First-principles data

FeHPO4 (space group P21) by r²SCAN+U => volumetric mass density 3.54 g/cm³, energy above the convex hull of competing phases 38 meV per atom
CdNaKTe2 (space group I-4m2) by r²SCAN => volumetric mass density 4.20 g/cm³, energy above the convex hull of competing phases 36 meV per atom, E_coh 2.46 eV atom⁻¹
AgCs3Cl4 (space group I-43m) by r²SCAN => volumetric mass density 3.92 g/cm³, energy above the convex hull of competing phases 50 meV per atom, E_coh 3.08 eV atom⁻¹
KFeO2 (potassium ferrite) (space group Fd-3m) by r²SCAN+U => volumetric mass density 2.79 g/cm³, energy above the convex hull of competing phases 159 meV per atom
Fe3O5 (space group C2/c) by r²SCAN+U => volumetric mass density 4.98 g/cm³
Tc2Mo2Ba5O15 (space group P63mc) by r²SCAN+U => volumetric mass density 6.54 g/cm³, energy above the convex hull of competing phases 24 meV per atom
SnZnEu (space group P63mc) by r²SCAN+rVV10 => volumetric mass density 7.63 g/cm³, energy above the convex hull of competing phases -48 meV per atom, E_coh 3.17 eV atom⁻¹, N(EF) 0.19 per eV per atom
MgGd2Te4 (space group Imma) by r²SCAN => volumetric mass density 6.11 g/cm³, energy above the convex hull of competing phases 61 meV per atom, E_coh 4.12 eV atom⁻¹
SbAs3Se4F6 (space group P21/m) by r²SCAN+D4 => volumetric mass density 4.20 g/cm³, energy above the convex hull of competing phases 59 meV per atom
Na3Zn2IrO6 (space group C2/m) by r²SCAN => volumetric mass density 6.23 g/cm³, energy above the convex hull of competing phases 23 meV per atom, E_coh 4.03 eV atom⁻¹, N(EF) 0.11 per eV per atom
Mn3Ba3O7 (space group C2/c) by r²SCAN => volumetric mass density 6.03 g/cm³, E_coh 5.23 eV atom⁻¹
CaMn2Si2 (space group I4/mmm) by r²SCAN => volumetric mass density 3.89 g/cm³, E_coh 4.07 eV atom⁻¹, N(EF) 0.335 per eV per atom
Pt3Rb2Te4 (space group P63/mmc) by r²SCAN+rVV10 => volumetric mass density 6.97 g/cm³, E_coh 3.98 eV atom⁻¹
pyrite-type CdS2 (space group Pa-3) by r²SCAN+rVV10 => volumetric mass density 4.66 g/cm³, energy above the convex hull of competing phases 20 meV per atom, E_coh 3.00 eV atom⁻¹
Bi5Se2S3I5 (space group Cm) by r²SCAN+D4 => volumetric mass density 6.08 g/cm³, energy above the convex hull of competing phases 25 meV per atom
V2CuNaO6 (space group Immm) by r²SCAN => volumetric mass density 4.94 g/cm³, energy above the convex hull of competing phases 72 meV per atom, E_coh 5.27 eV atom⁻¹, N(EF) 0.16 per eV per atom